Computed values

Crystal	System	Functional	Remark	Lattice thermal conductivity κ<sub>L</sub> (300 K, 1e17 defects/cm³) [W m⁻¹ K⁻¹]	Phonon thermal conductivity at 300 K and a defect density of 1 × 10¹⁸ cm⁻³ [W m⁻¹ K⁻¹]	Lattice thermal conductivity κ<sub>l</sub> (300 K, 1e19 defects/cm³) [W m⁻¹ K⁻¹]	Phononic thermal conductivity at 300 K with 1 × 10²⁰ defects per cubic centimeter [W m⁻¹ K⁻¹]	k<sub>L</sub> (300 K, defect conc. 1e21 cm⁻³) [W m⁻¹ K⁻¹]
β-carborundum	point defect Cd<sub>C</sub>, charge state +4, free-carrier scattering neglected	PBEsol (partly with r2SCAN force constants) + T-matrix and Boltzmann transport	the same calculation in r2SCAN missed its lab check on dopants that give free carriers; the defect's scattering is probably a little low; from a small supercell, whose images affect the defect strongly	456	432	348	150	33.8